[Boltzmann transport at a constant relaxation time (r2SCAN's bands fitted to HSE06's, with spin-orbit coupling)] HfTeS (C2/m): conductivity effective mass at a hole concentration of 10²⁰ cm⁻³ and 300 K = 0.27 m_e, Seebeck coefficient at 300 K and a hole concentration of 10²⁰ cm⁻³ in the constant relaxation time approximation = 73 uV/K, peak σS² along the most favorable axis relative to σS² along the least favorable axis at equal n-type doping (300 K) = 8.0, p-type power factor anisotropy at 300 K (best-axis peak over worst-axis value at the same doping) = 232.4, complexity factor (n-type, 10²⁰ carriers/cm³, 300 K) = 3.9, p-type Fermi surface complexity factor Nv*K* at 10²⁰ cm⁻³ and 300 K = 2.8
[Boltzmann transport at a constant relaxation time (r2SCAN's bands fitted to HSE06's, with spin-orbit coupling)] NiHf2S4 (Cm): conductivity effective mass at a hole concentration of 10²⁰ cm⁻³ and 300 K = 0.89 m_e, Seebeck coefficient at 300 K and a hole concentration of 10²⁰ cm⁻³ in the constant relaxation time approximation = 128 uV/K, peak σS² along the most favorable axis relative to σS² along the least favorable axis at equal n-type doping (300 K) = 2.4, p-type power factor anisotropy at 300 K (best-axis peak over worst-axis value at the same doping) = 1.6, complexity factor (n-type, 10²⁰ carriers/cm³, 300 K) = 4.5, p-type Fermi surface complexity factor Nv*K* at 10²⁰ cm⁻³ and 300 K = 1.3
[Boltzmann transport at a constant relaxation time (r2SCAN's bands fitted to HSE06's, with spin-orbit coupling)] Ag2HgGeTe4 (I-4): conductivity effective mass at a hole concentration of 10²⁰ cm⁻³ and 300 K = 0.49 m_e, Seebeck coefficient at 300 K and a hole concentration of 10²⁰ cm⁻³ in the constant relaxation time approximation = 94 uV/K, peak σS² along the most favorable axis relative to σS² along the least favorable axis at equal n-type doping (300 K) = 1.0, p-type power factor anisotropy at 300 K (best-axis peak over worst-axis value at the same doping) = 1.0, complexity factor (n-type, 10²⁰ carriers/cm³, 300 K) = 1.8, p-type Fermi surface complexity factor Nv*K* at 10²⁰ cm⁻³ and 300 K = 1.8